Calculations on the neutral Mg_Al defect (8-fold site) in SrMgInAl2 in Imm2 (25-site supercell) with HSE yield a DOS within ~0.4 eV of E_F of 0.248 states/eV per atom.

With r2SCAN+SOC, we obtain for the Cu_Mg defect in Mg2YPt9 in P4/mmm (1/4 substitution) a DOS within ~0.4 eV of E_F of 0.768 states/eV per atom.

Calculations on the B_C defect in V4SnC2Se in P-6m2 (1/8 substitution) with vdW-DF-C09 yield a DOS within ~0.4 eV of E_F of 0.730 states/eV per atom.

With LDA, we obtain for the N_C defect (site 1 of 4) in Si2C in Cm (1/12 substitution) a DOS within ~0.4 eV of E_F of 0.146 states/eV per atom.

With r²SCAN, we obtain for the neutral V_Sn defect (site 2 of 2) in Ni3Ag3Sn2 in Pmm2 (32-site supercell) a DOS within ~0.4 eV of E_F of 0.622 states/eV per atom.

Calculations on the neutral O_i defect in Fe3Ni20B6 in Fm-3m (29-site supercell) with GGA-PBEsol yield a DOS within ~0.4 eV of E_F of 0.842 states/eV per atom, a spin polarization ratio near the Fermi energy of -13.57 %, a net spin magnetic moment per cell of 11.3 μB and a largest single-site spin moment (m_max) of 2.882 μB.

With GGA-PBEsol, we obtain for a vanadium substitutional on silicon in Hf5Si3 in P63/mcm (1/12 substitution) a DOS within ~0.4 eV of E_F of 0.591 states/eV per atom.

Calculations on the neutral V_Ni defect (next to 6 Al and 6 Ni) in Ni2CuAl4 in R3m (28-site supercell) with LDA yield a DOS within ~0.4 eV of E_F of 0.485 states/eV per atom.

With r2SCAN+rVV10+SOC, we obtain for Ba2Al7Ge in P-4m2 a DOS within ~0.4 eV of E_F of 0.259 states/eV per atom.

With rVV10, we obtain for the P_Te defect (next to 3 Mn and 1 Pd) in MnPdTe2 in R3m (1/14 substitution) a DOS within ~0.4 eV of E_F of 0.532 states/eV per atom, a spin polarization ratio near the Fermi energy of 21.43 %, a net spin magnetic moment per cell of 23.97 μB and a largest single-site spin moment (m_max) of 3.788 μB.

With GGA-PBEsol, we obtain for the Zn_Cu defect (4-fold site) in La2Cu3AuAs4 in C222 (1/9 substitution) a DOS within ~0.4 eV of E_F of 0.284 states/eV per atom.

With mTASK, we obtain for the neutral V_Rh defect in RhCu2Zn5 in C2/m (32-site supercell) a DOS within ~0.4 eV of E_F of 0.246 states/eV per atom.

With r²SCAN, we obtain for Ta4GaTeSe3S4 in R3m a DOS within ~0.4 eV of E_F of 0.277 states/eV per atom.

Calculations on the neutral Ni_Pt defect in V6PtNi in Pm-3 (32-site supercell) with HSE yield a DOS within ~0.4 eV of E_F of 0.862 states/eV per atom.

Calculations on Ru2Ni3Al5 in Cmmm with HSE yield a DOS within ~0.4 eV of E_F of 0.311 states/eV per atom.

Calculations on the Cu_Fe defect in FeCo2S4 in I41/amd (1/4 substitution) with AM05 yield a DOS within ~0.4 eV of E_F of 0.700 states/eV per atom.